First-principles data

AgAuCu$_2$Co$_2$Sn$_2$ [No. 47], superlattice, 2/2 stacking
functional: vdW-DF-cx
net magnetic moment: 0.08 μB per atom

ordered AlSb$_{0.5}$As$_{0.5}$ [No. 113], superlattice, 2/2 stacking
functional: PBEsol+D3(BJ)
onset of strong absorption (10 per μm): 2.282 eV
reflectance at 589 nm: 37.56 %
refractive index at 589 nm: 4.158
extinction coefficient at 589 nm: 0.178
refractive index at 193 nm: 1.007
extinction coefficient at 193 nm: 2.442